crystal	theory	remark	differential E_ads(O) at final coverage [eV]	adsorption energy averaged over all adsorbed O atoms [eV]
oxygen on a monolayer of Pt on Ru(0001), after 3 L of O2 at 350 K	the mean of r2SCAN and BEEF-vdW	-	-0.37	-0.31
oxygen on Rh(111), after 1000 L of O2 at 250 K	BEEF-vdW (VASP)	-	-1.22	-1.52
oxygen on a monolayer of Pd on Ru(0001), after 10 L of O2 at 450 K	BEEF-vdW (VASP)	-	-0.62	-0.61
chemisorbed oxygen on Mo(110) dosed at 350 K with 1.35 L of O2	BEEF-vdW (VASP)	-	-3.77	-4.02
oxygen on Rh_ML/Ru(0001) exposed to 30 L O2 at 200 K	BEEF-vdW (VASP)	-	-1.59	-1.64
oxygen on Ta(110), after 3 L of O2 at 350 K	the mean of r2SCAN and BEEF-vdW	a saddle wasn't confirmed	-4.96	-5.01